r²SCAN predicts that the (211) surface of Pb2Pd [#140] (terminated by Pd over Pb) has a tensile surface stress averaged over directions of 1.2 N/m.

r²SCAN gives the (0001) surface of CaMg2Ni9 [#166] (terminated by a half-occupied layer of Ni over Mg) a tensile surface stress averaged over directions of 1.2 N/m.